Computed values

DFT-r2SCAN run on CuAl [No. 8] finished: ρλ along the worst axis = 19.3 ×10⁻¹⁶ Ω m²
DFT-r2SCAN run on SrMg2SnGe [No. 107] finished: interband ε2 at 0.5 eV = 15, interband ε2 at 0.75 eV = 8.3, interband ε2 at 1 eV = 8.2, interband ε2 at 1.25 eV = 9.3, interband ε2 at 1.5 eV = 19, interband ε2 at 2 eV = 18
DFT-r2SCAN run on ScZr2InC [No. 123] finished: occupation n_3d per Sc atom = 1.8, centroid of the occupied Sc 3d PDOS (EF = 0) = -2.17 eV, occupation n_4d per Zr atom = 3.0, centroid of the occupied Zr 4d PDOS (EF = 0) = -2.35 eV, occupation n_5s per In atom = 1.2, centroid of the occupied In 5s PDOS (EF = 0) = -6.33 eV
DFT-r2SCAN run on Hf2IrZn [No. 123] finished: total DOS at the Fermi energy calculated with SOC = 0.48 per eV per atom, SOC-corrected cohesive energy = 5.58 eV atom⁻¹
DFT-r2SCAN run on BaAu3Ga [No. 129] finished: volume-normalized absorption cross section of a small nanosphere in water (400–700 nm) = 21 μm²/μm³, volume-normalized absorption cross section of a small nanosphere in water (700–1350 nm) = 7.9 μm²/μm³
DFT-r2SCAN run on ZrV2Pd8 [C2/m] finished: formation energy = -0.44 eV atom⁻¹
DFT-r2SCAN run on LaIrGeSi2 [No. 107] finished: V/N = 18.8 A^3/atom
DFT-r2SCAN run on RbNa2PuF6 [No. 146] finished: magnitude of the spin contribution to the plutonium magnetic moment in the presence of SOC = 4.21 μB, net spin moment with SOC = 4.86 μB per formula unit
DFT-r2SCAN run on Ba2YAuO6 [No. 225] finished: VB1–VB2 splitting = 0.00 eV
r²SCAN+rVV10 run on USn2S4 [No. 55] finished: effective mass of holes in the c direction = 0.97 m0
DFT-r2SCAN run on M-YTaO4 finished: elastic constant C11 = 290 GPa, elastic constant C12 = 84.7 GPa, elastic constant C13 = 150 GPa, elastic constant C22 = 243 GPa, elastic constant C23 = 96.9 GPa, elastic constant C33 = 295 GPa
DFT-r2SCAN run on LaPd2Ga2 [No. 139] finished: K0 = 99 GPa
DFT-HSE06 run on Cu2HgCl4 [No. 111] finished: computed band gap = 1.48 eV
DFT-r2SCAN run on Ba3Al2F12 [No. 58] finished: aluminum electric field gradient (Vzz) = -0.92 ×10²¹ V/m², asymmetry parameter η of the Al EFG tensor = 0.31, modulus of the aluminum nuclear quadrupole coupling e²Qq/h = 3.25 MHz, frequency of the uppermost Al NQR line = 0.957 MHz
DFT-r2SCAN run on Y2ScHfP4 [P2/m] finished: V/N = 20.4 A^3/atom
DFT-r2SCAN run on Rh2Al5 [No. 194] finished: Bader volume averaged over Rh sites = 33.1 Å3, Bader volume averaged over Al sites = 7.9 Å3